According to PBEsol on rescaled r²SCAN geometries, a freestanding 1.3 nm (110) film of ScAl₃ [Pm3̄m] (9 atomic layers, Al-terminated on both sides, ordered Cl adlayer of 4.2 atoms/nm² on the top surface) (remark: not checked against measurements) has an adsorption energy per Cl atom (against ½ Cl2, negative if bound, without zero-point energy) of -2.57 eV.
At the r2SCAN level, a freestanding 0.75 nm (101) film of Al₂Cu [I4/mcm] (12 atomic planes, both surfaces ending in Al 0.34 Å above the adjacent Cu plane as cut, ordered Cl overlayer adsorbed on the upper surface at a coverage of 4.3 atoms nm⁻²) (remark: not checked against measurements) shows an adsorption energy per Cl atom (against ½ Cl2, negative if bound, without zero-point energy) of -2.49 eV.